With r2SCAN, we obtain for barium niobium oxide (Ba4Nb4O11) in P4/mmm, No. 123 an avg. Bader vol. (Ba) of 22.0 Å3, an avg. Bader vol. (Nb) of 12.3 Å3 and an avg. Bader vol. (O) of 12.6 Å3.

Calculations on ScMg2Ag in F-43m with r2SCAN yield an avg. Bader vol. (Sc) of 14.3 Å3, an avg. Bader vol. (Mg) of 11.5 Å3 and an avg. Bader vol. (Ag) of 42.9 Å3.

With r2SCAN, we obtain for Sc4AsS4 in I4/m an avg. Bader vol. (Sc) of 10.5 Å3, an avg. Bader vol. (As) of 33.0 Å3 and an avg. Bader vol. (S) of 26.7 Å3.

With r2SCAN, we obtain for Fe7Pt intermetallic in Im-3m, No. 229 an avg. Bader vol. (Fe) of 11.5 Å3 and an avg. Bader vol. (Pt) of 18.6 Å3.

Calculations on indium gallium nitride (InGa2N3) in Cc, No. 9 with r2SCAN yield an avg. Bader vol. (In) of 14.6 Å3, an avg. Bader vol. (Ga) of 9.5 Å3 and an avg. Bader vol. (N) of 14.1 Å3.

With r2SCAN, we obtain for sodium thallium manganese oxide (Na2Tl2MnO6) in C2/m, No. 12 an avg. Bader vol. (Na) of 8.7 Å3, an avg. Bader vol. (Tl) of 16.4 Å3, an avg. Bader vol. (Mn) of 6.8 Å3 and an avg. Bader vol. (O) of 15.1 Å3.

Calculations on Ce2TaMoN6 in P21/c with r2SCAN yield an avg. Bader vol. (Ce) of 15.9 Å3, an avg. Bader vol. (Ta) of 9.5 Å3, an avg. Bader vol. (Mo) of 9.5 Å3 and an avg. Bader vol. (N) of 12.1 Å3.

Calculations on Ca2Pd3PtAs4 in P-4m2 with r2SCAN yield an avg. Bader vol. (Ca) of 14.1 Å3, an avg. Bader vol. (Pd) of 19.9 Å3, an avg. Bader vol. (Pt) of 22.8 Å3 and an avg. Bader vol. (As) of 20.2 Å3.

With r2SCAN, we obtain for europium ytterbium cobalt carbide (Eu2YbCoC4) in C2/m, No. 12 an avg. Bader vol. (Eu) of 19.1 Å3, an avg. Bader vol. (Yb) of 15.7 Å3, an avg. Bader vol. (Co) of 17.0 Å3 and an avg. Bader vol. (C) of 13.8 Å3.

With r2SCAN, we obtain for Sr3Ag11 intermetallic in Immm, No. 71 an avg. Bader vol. (Sr) of 19.7 Å3 and an avg. Bader vol. (Ag) of 23.5 Å3.

With r2SCAN, we obtain for V3Mo2Fe intermetallic in P4/mmm, No. 123 an avg. Bader vol. (V) of 10.8 Å3, an avg. Bader vol. (Mo) of 17.7 Å3 and an avg. Bader vol. (Fe) of 15.2 Å3.

With r2SCAN, we obtain for LiScHfS4 in Imma an avg. Bader vol. (Li) of 3.7 Å3, an avg. Bader vol. (Sc) of 10.1 Å3, an avg. Bader vol. (Hf) of 12.2 Å3 and an avg. Bader vol. (S) of 30.6 Å3.

With r2SCAN+rVV10, we obtain for CdIn2Te3Se in P1 an avg. Bader vol. (Cd) of 23.8 Å3, an avg. Bader vol. (In) of 23.7 Å3, an avg. Bader vol. (Te) of 42.8 Å3 and an avg. Bader vol. (Se) of 35.9 Å3.

With r2SCAN+rVV10, we obtain for rubidium thallium bismuth bromide (Rb2TlBiBr6) in P21/c, No. 14 an avg. Bader vol. (Rb) of 29.4 Å3, an avg. Bader vol. (Tl) of 31.7 Å3, an avg. Bader vol. (Bi) of 21.9 Å3 and an avg. Bader vol. (Br) of 42.8 Å3.

Calculations on ScZrNi10 intermetallic in Pmmm, No. 47 with r2SCAN yield an avg. Bader vol. (Sc) of 10.7 Å3, an avg. Bader vol. (Zr) of 13.5 Å3 and an avg. Bader vol. (Ni) of 12.6 Å3.

Calculations on V3WFe2 in Cmmm with r2SCAN yield an avg. Bader vol. (V) of 10.5 Å3, an avg. Bader vol. (W) of 19.0 Å3 and an avg. Bader vol. (Fe) of 14.5 Å3.

With r2SCAN+rVV10, we obtain for C10H12BrNO2 in P21, No. 4 an avg. Bader vol. (C) of 9.2 Å3, an avg. Bader vol. (H) of 6.0 Å3, an avg. Bader vol. (O) of 16.2 Å3, an avg. Bader vol. (N) of 13.9 Å3 and an avg. Bader vol. (Br) of 35.5 Å3.

With r2SCAN, we obtain for Pt3Ag intermetallic in R-3m, No. 166 an avg. Bader vol. (Pt) of 16.0 Å3 and an avg. Bader vol. (Ag) of 14.6 Å3.

With r2SCAN, we obtain for Ba5Si2As in I4/mcm, No. 140 an avg. Bader vol. (Ba) of 32.8 Å3, an avg. Bader vol. (Si) of 39.1 Å3 and an avg. Bader vol. (As) of 48.7 Å3.

With r2SCAN, we obtain for scandium nickel phosphide (Sc2NiP2) in P63/mmc, No. 194 an avg. Bader vol. (Sc) of 10.5 Å3, an avg. Bader vol. (Ni) of 13.4 Å3 and an avg. Bader vol. (P) of 23.5 Å3.

Calculations on In5GaSn4 in P4/mmm with r2SCAN yield an avg. Bader vol. (In) of 25.1 Å3, an avg. Bader vol. (Ga) of 22.6 Å3 and an avg. Bader vol. (Sn) of 28.3 Å3.

With r2SCAN+rVV10, we obtain for C10H7N3O5Zn in Cc, No. 9 an avg. Bader vol. (Zn) of 10.0 Å3, an avg. Bader vol. (C) of 8.6 Å3, an avg. Bader vol. (O) of 16.5 Å3, an avg. Bader vol. (N) of 12.2 Å3 and an avg. Bader vol. (H) of 4.1 Å3.

With r2SCAN, we obtain for Ta2Ni2Ga intermetallic in Cmmm, No. 65 an avg. Bader vol. (Ta) of 14.7 Å3, an avg. Bader vol. (Ni) of 12.9 Å3 and an avg. Bader vol. (Ga) of 15.2 Å3.

With r2SCAN, we obtain for ZrRhIr2 in P4/mmm an avg. Bader vol. (Zr) of 11.1 Å3, an avg. Bader vol. (Rh) of 15.2 Å3 and an avg. Bader vol. (Ir) of 17.6 Å3.

Calculations on MoCo2Zn2 intermetallic in Cmmm, No. 65 with r2SCAN yield an avg. Bader vol. (Mo) of 13.8 Å3, an avg. Bader vol. (Co) of 12.2 Å3 and an avg. Bader vol. (Zn) of 14.2 Å3.

With r2SCAN, we obtain for VNi6Pt5 intermetallic in Immm, No. 71 an avg. Bader vol. (V) of 9.2 Å3, an avg. Bader vol. (Ni) of 10.3 Å3 and an avg. Bader vol. (Pt) of 16.6 Å3.

Calculations on barium lanthanum sulfide (Ba5La3S8) in R-3m, No. 166 with r2SCAN+rVV10 yield an avg. Bader vol. (Ba) of 27.3 Å3, an avg. Bader vol. (La) of 23.1 Å3 and an avg. Bader vol. (S) of 32.8 Å3.

Calculations on C14H12N2O4SZn in P-1, No. 2 with r2SCAN+rVV10 yield an avg. Bader vol. (N) of 12.7 Å3, an avg. Bader vol. (H) of 6.4 Å3, an avg. Bader vol. (Zn) of 10.9 Å3, an avg. Bader vol. (C) of 9.6 Å3, an avg. Bader vol. (O) of 16.8 Å3 and an avg. Bader vol. (S) of 3.6 Å3.

Calculations on potassium niobium selenide (K3Nb2Se11) in P21/c, No. 14 with r2SCAN+rVV10 yield an avg. Bader vol. (K) of 21.9 Å3, an avg. Bader vol. (Nb) of 13.3 Å3 and an avg. Bader vol. (Se) of 32.6 Å3.

Calculations on Ni2FeAl intermetallic in Fm-3m, No. 225 with r2SCAN yield an avg. Bader vol. (Ni) of 14.7 Å3, an avg. Bader vol. (Fe) of 10.9 Å3 and an avg. Bader vol. (Al) of 6.0 Å3.

Calculations on barium neodymium beryllium oxide (BaNd2BeO5) in P21/c, No. 14 with r2SCAN yield an avg. Bader vol. (Ba) of 21.1 Å3, an avg. Bader vol. (Nd) of 15.8 Å3, an avg. Bader vol. (Be) of 1.4 Å3 and an avg. Bader vol. (O) of 13.4 Å3.

Calculations on YZrAu4 intermetallic in P4/mmm, No. 123 with r2SCAN yield an avg. Bader vol. (Y) of 13.9 Å3, an avg. Bader vol. (Zr) of 13.5 Å3 and an avg. Bader vol. (Au) of 22.7 Å3.